amorphous InGaO_x (In/Ga = 3/1), In atom (bonded to 6 O; 3.80 Å from the defect) at interstitial H (charge +1; as a hydroxyl; nearest metals Ga at 2.4 Å, In at 2.5 Å, Ga at 2.5 Å, In at 2.6 Å and In at 3.3 Å) by r2SCAN meta-GGA (remark: not checked against measurements; a learned potential made the glass; without the cell's charged background, about 0.2 eV higher per unit of positive charge; with the core hole its sign may differ) → initial-state indium 1s core-electron binding energy minus its mean value in the film without defects 0.07 eV, initial-state In 1s core-level binding energy shift relative to the same atom in the defect-free structure 0.01 eV